First-principles data

| formula | symmetry | system | functional | density of states within about 0.2 eV of the Fermi level [states/eV per atom] |
|---|---|---|---|---|
| Ti4Mo2AlSn | R-3m | - | optB86b-vdW | 0.539 |
| Ge$_{3}$Si$_{5}$ | Amm2 | same cell size and shape as Pb$_{3}$Si$_{5}$ | PBE | 0.060 |